Within rev-vdW-DF2, AlH(N(CH3)3) adsorbed on Al-terminated θ-CuAl2(001) is found to have a net charge of the adsorbed species by Bader analysis of -0.01 e, a change in work function due to adsorption of one adsorbate per 1.46 nm² of -1.07 eV and a largest harmonic frequency of the adsorbed species of 3038 cm-1.
Within r2SCAN+rVV10, CoCp2 adsorbed on fluorinated α-Al2O3(0001), with 15.3 bridging F per nm² (molecularly adsorbed at 0.73 per nm²) is found to have a net charge of the adsorbed species by Bader partitioning of 0.02 e, an adsorption-induced vacuum level shift of 0.00 eV and an unsigned net spin moment of the adsorbate by Hirshfeld population analysis of 1.00 μ_B.
Within rev-vdW-DF2, Ir(PF3)2 on the (111) surface of iridium is found to have a net charge of the adsorbed species by Bader analysis of 0.02 e, a change in work function due to adsorption of one adsorbate per 1.03 nm² of -0.02 eV and a largest harmonic frequency of the adsorbed species of 875 cm-1.
Within rev-vdW-DF2, NbCp(CO)4 adsorbed on Si-terminated NbSi2(10-12) precovered with 15.6 Nb per nm² (slab cell with a surface area of 2.05 nm²) (remark: the surface itself rearranges; it may split as it lands) is found to have a net charge of the adsorbed species by Bader analysis of -4.70 e, a change in work function due to adsorption of -0.07 eV and a largest harmonic frequency of the adsorbed species of 3159 cm-1.